Simulation summary

BaPt₂Al₂ (P4/nmm, no. 129), neutral aluminum antisite on the platinum site (5-fold site), 30-atom cell, from the pure elements by r²SCAN → formation energy 2.07 eV
TiIrCoAl (P4mm, no. 99), neutral iridium vacancy, 32-atom cell, from the pure elements by HSE (remark: doubtful: it includes the strain energy of another functional's geometry) → formation energy 1.65 eV
Pb₇Se₄Te₃ (Immm, no. 71), neutral tellurium vacancy (site 1 of 2), 28-atom cell, from the pure elements by GGA-PBEsol → formation energy 1.92 eV
barite (barium sulfate), neutral oxygen vacancy (site 2 of 3), 48-atom cell, from the pure elements by r2SCAN+D3(BJ) → formation energy 3.13 eV
ZrCu₅Al₇ (C2, no. 5), neutral aluminum vacancy (next to 7 Al, 6 Cu and 1 Zr), 26-atom cell, from the pure elements by HSE (remark: doubtful: it includes the strain energy of another functional's geometry) → formation energy 1.76 eV
TiMnCoSn (F-43m, no. 216), neutral manganese antisite on the cobalt site, 32-atom cell, from the pure elements by GGA-PBEsol → formation energy 0.47 eV
Hf3ZrS5Te3 (P3m1), neutral Te-on-S antisite (site 1 of 5), 48-atom cell, from the pure elements by r2SCAN+D3(BJ) → formation energy 1.43 eV
RhBi₂ (P-1, no. 2), neutral oxygen interstitial, 24-atom cell, Bi-rich by r²SCAN → formation energy -0.42 eV
SrFeRhAs₂ (I-4m2, no. 119), neutral rhodium antisite on the iron site, 25-atom cell, from the pure elements by HSE (remark: doubtful: it includes the strain energy of another functional's geometry) → formation energy -2.64 eV
V8GaC4 (P-1), neutral C vacancy (site 1 of 2), 26-atom cell, from the pure elements by MACE-MPA-0 (machine-learned potential) → formation energy 2.13 eV
Ti₆PtGe₂ (P-62m, no. 189), neutral germanium vacancy, 27-atom cell, from the pure elements by BEEF-vdW (remark: doubtful: it includes the strain energy of another functional's geometry) → formation energy 3.65 eV
In₄Al₄As₃Sb₅ (Cm, no. 8), neutral copper interstitial, 32-atom cell, from the pure elements by r2SCAN+SOC (remark: doubtful: it includes the strain energy of another functional's geometry) → formation energy 1.72 eV
Mg₂IrSi₂ (P4/mbm, no. 127), neutral iridium vacancy, 40-atom cell, from the pure elements by r²SCAN → formation energy 4.26 eV
GaAlP2 (Pmm2), neutral P-on-Al antisite (site 1 of 2), 48-atom cell, from the pure elements by LDA (remark: doubtful: it includes the strain energy of another functional's geometry) → formation energy 2.96 eV
InB₄Sb₅ (Cm, no. 8), neutral lithium interstitial, 30-atom cell, from the pure elements by r2SCAN+SOC (remark: doubtful: it includes the strain energy of another functional's geometry) → formation energy 0.54 eV
ScSbSe₂Te (P1, no. 1), neutral scandium vacancy (next to 3 Se and 3 Te), 30-atom cell, from the pure elements by r2SCAN+D3(BJ) → formation energy 4.87 eV
Y₃PdIn₅ (P31m, no. 157), neutral indium self-interstitial, 27-atom cell, from the pure elements by r²SCAN (remark: doubtful: a label or description may not fit the structure that was computed) → formation energy 2.28 eV
Hf₄AlC₂Te (P-6m2, no. 187), neutral aluminum antisite on the hafnium site (site 1 of 2), 32-atom cell, from the pure elements by revTPSS (remark: doubtful: it includes the strain energy of another functional's geometry) → formation energy 2.58 eV
NbVGe₂Sb₂ (P4mm, no. 99), neutral vanadium antisite on the niobium site, 24-atom cell, from the pure elements by r²SCAN → formation energy 0.72 eV
Hf3Ti2C2N3 (R-3m), neutral Hf vacancy (next to 6 N), 40-atom cell, from the pure elements by r2SCAN+rVV10 → formation energy 2.52 eV
Hg₄SSe₂Te (I-42m, no. 121), neutral hydrogen interstitial, 32-atom cell, from the pure elements by rev-vdW-DF2 → formation energy 0.54 eV
VTaC₂ (P4mm, no. 99), neutral vanadium antisite on the tantalum site (site 2 of 3), 48-atom cell, from the pure elements by HSE (remark: doubtful: it includes the strain energy of another functional's geometry) → formation energy 0.40 eV
In₄AlPSb₄ (R3m, no. 160), neutral antimony vacancy (site 3 of 4), 30-atom cell, from the pure elements by GGA-PBEsol → formation energy 1.89 eV
SrMgPdSi₂ (I-4m2, no. 119), neutral palladium antisite on the silicon site, 25-atom cell, from the pure elements by TM (remark: doubtful: it includes the strain energy of another functional's geometry) → formation energy 0.50 eV
Y2Cu2GeSn (P3m1), neutral Y vacancy (site 1 of 2), 24-atom cell, from the pure elements by r²SCAN → formation energy 3.56 eV
Zn₇S₃Te₄ (Imm2, no. 44), neutral sulfur vacancy (site 1 of 2), 28-atom cell, from the pure elements by GGA-PBEsol (remark: doubtful: this method may have relaxed the cell to another structure than the given one) → formation energy 3.53 eV
W2GeSi3 (P21/m), neutral W vacancy (next to 2 Ge and 8 Si), 24-atom cell, from the pure elements by PET-OMat-S (machine-learned potential) → formation energy 3.05 eV
Ta3NbCo12 (P-6m2), neutral Ta-on-Co antisite (next to 8 Co, 1 Nb and 3 Ta), 48-atom cell, from the pure elements by GGA-PBEsol (remark: doubtful: the cells may be in different spin or electronic states, so their differences needn't come from the stated change) → formation energy 1.25 eV
In₃GaAs₃Sb (Pmm2, no. 25), neutral antimony vacancy, 32-atom cell, from the pure elements by SevenNet-0 (machine-learned potential) → formation energy 1.17 eV
Rh₂MoO₆ (P4₂/mnm, no. 136), neutral oxygen self-interstitial, 36-atom cell, from the pure elements by GGA-PBEsol → formation energy 2.22 eV
Pd₇AgSe₂ (I4/mmm, no. 139), neutral selenium vacancy, 30-atom cell, from the pure elements by PET-OMAD-S (machine-learned potential) → formation energy 1.90 eV
SnGe₁₁ (C222, no. 21), neutral germanium vacancy (site 4 of 5), 24-atom cell, Sn-rich by PET-OMAD-S (machine-learned potential) → formation energy 2.00 eV